Computed values

compound	symmetry	system	functional	remark	result
Ba$_3$Sn$_2$O$_7$	P2/m, no. 10	K-for-Ba substitution (8-fold site), 1 out of 6	HLE17	-	net spin magnetic moment per cell 1 μ_B; maximum atom-resolved spin moment 0.289 μ_B
Ba$_2$Cd$_2$As$_3$	C2/m, no. 12	neutral vacancy on the As sublattice (7-fold site), 42-atom cell, chemical potentials of the pure elements	SOGGA11	doubtful: it includes the strain energy of another functional's geometry	E$_f$ 2.27 eV
(010)-oriented Ag$_2$GeSTe$_2$ surface	Cmc2$_1$, no. 36	10.9 Å thin film	HSE06 hybrid DFT	-	calculated band-gap energy 1.20 eV
AuNiSb	F-43m	(110) surface, 10.6 Å film	r2SCAN meta-GGA	-	work function φ 4.87 eV
La6CuAuAl6Si4	P-62m	-	HSE06 hybrid DFT	doubtful: it includes the strain energy of another functional's geometry	E$_f$ -0.67 eV per atom
(0001)-oriented CmCl$_3$ surface	P6$_3$/m, no. 176	8.2 Å thin film	PBEsol+U	-	surface energy 0.37 J/m2
NbAu2	P6/mmm	-	rev-vdW-DF2	doubtful: it includes the strain energy of another functional's geometry	E$_f$ -0.22 eV per atom
(001)-oriented WTaAs$_3$ surface	C2/m, no. 12	8.0 Å thin film	r²SCAN+SOC	-	work function φ 4.60 eV
MgTi$_5$Ni$_6$	C2/m, no. 12	neutral Mg-on-Ti antisite (site 3 of 3), 24-atom cell, chemical potentials of the pure elements	WC	doubtful: it includes the strain energy of another functional's geometry	E$_f$ -0.12 eV
TaNb$_4$Se$_4$	I4/m, no. 87	-	SCAN+rVV10	doubtful: it includes the strain energy of another functional's geometry	E$_f$ -0.74 eV per atom
(110)-oriented Ti$_4$RuFe$_3$ surface	P4/mmm, no. 123	4.2 Å thin film	r2SCAN meta-GGA	-	density of electronic states g(E) within roughly 0.2 eV on either side of the Fermi level 1.142 states/eV per atom
Au$_2$SnBi	Pmmn, no. 59	-	r²SCAN+SOC	-	atomic volume 24.3 Å³ per atom
Sn8Si7C	Cm	In substituting for Sn (site 2 of 8), 1 in 24	PET-MAD-S 1.6 (machine-learned potential)	-	substitutional energy 0.30 eV
La3CePt16In4	P-43m	-	MACE-MPA-0 (machine-learned potential)	-	atomic volume 19.2 Å³ per atom
Re2S3Se	P-1	sheet, 1 layer	r²SCAN+D3(BJ)	-	electron affinity χ 4.49 eV
Mn$_4$Ir$_2$Co$_4$NiPdGa$_4$	I$\bar{4}$2m, no. 121	-	MS1	doubtful: it includes the strain energy of another functional's geometry	ΔH$_{mix}$ relative to Mn$_2$IrCo$_2$NiGa$_2$ (P$\bar{4}$m2) and Mn$_2$IrCo$_2$PdGa$_2$ (P$\bar{4}$m2) 0.036 meV atom⁻¹
NbRhCu$_4$	F$\bar{4}$3m, no. 216	Fe-for-Rh substitution, 1 out of 4	OFR2	-	density of electronic states g(E) within roughly 0.4 eV on either side of the Fermi level 0.504 states/eV per atom; near-E$_F$ spin polarization -13.71 %; net spin magnetic moment per cell 0.852 μ_B; maximum atom-resolved spin moment 2.188 μ_B
(11$\bar{2}$0)-oriented In$_2$Ga$_3$PSb$_4$ surface	R3m, no. 160	8.7 Å thin film	HSE12s+SOC	doubtful: it includes the strain energy of another functional's geometry	surface energy 0.38 J/m2
Ba2In3Bi2	C2/m	(100) surface, 11.5 Å film	optB88-vdW	-	work function φ 3.46 eV
YRh$_2$B$_2$C	Fmmm, no. 69	-	r2SCAN meta-GGA	-	bulk modulus B$_0$ 214 GPa
(100)-oriented CaZnAl surface	Imm2, no. 44	9.0 Å thin film	HSE06 hybrid DFT	doubtful: it includes the strain energy of another functional's geometry	surface energy 1.06 J/m2
Sr$_7$CaNi$_4$	P1, no. 1	-	PET-OMat-S (machine-learned potential)	-	S-wave velocity of the polycrystalline material 1.717 km s⁻¹; Debye temperature from elastic constants 173.2 K
CrCoNiPt	Pmmm, no. 47	-	LDA (VWN)	doubtful	density of electronic states g(E) within roughly 0.4 eV on either side of the Fermi level 1.265 states/eV per atom; near-E$_F$ spin polarization 65.91 %; maximum atom-resolved spin moment 1.981 μ_B
PtSSe	R$\bar{3}$m, no. 166	vanadium-for-Pt substitution, 1 out of 8	r²SCAN+D3(BJ)	-	substitutional energy -0.87 eV
In$_2$Al$_5$As$_5$Sb$_2$	Cm, no. 8	Pb-for-In substitution (site 2 of 2), 1 out of 6	HSE06 hybrid DFT	-	calculated E$_{LUMO}$ − E$_{HOMO}$ 0.000 eV
tetragonal Tl2HgSnTe4 (100)	I-42m, #121	film 12.6 angstroms in thickness	mBEEF	-	ionization energy 5.63 eV
NbPdGe	Pnma	-	DFT (PBEsol)	-	E$_f$ -0.56 eV per atom
TaMo$_3$Ir$_8$Co$_4$	Cm, no. 8	-	r2SCAN meta-GGA	-	atomic volume 13.6 Å³ per atom
(11$\bar{2}$0)-oriented MgCuAs surface	P3m1, no. 156	8.2 Å thin film	HSE12s	-	ionization energy 4.33 eV
TaSn$_2$SSe$_5$	P3m1, no. 156	neutral S-on-Se antisite (site 5 of 5), 36-atom supercell	HISS	-	density of electronic states g(E) within roughly 0.4 eV on either side of the Fermi level 0.195 states/eV per atom
LiAuH$_2$	R$\bar{3}$m, no. 166	-	r²SCAN+D3(BJ)-ATM	-	calculated band-gap energy 0.58 eV
Ti$_6$MoW$_3$Rh$_2$	I4mm, no. 107	-	r2SCAN meta-GGA	-	atomic volume 15.5 Å³ per atom